Within MS0, a Ti2Pd2Sn(10-11) slab (space group R-3m) (3.7 Å thick) (remark: doubtful: it includes the strain energy of another functional's geometry) is found to have a surface energy σ of 1.83 J m-2.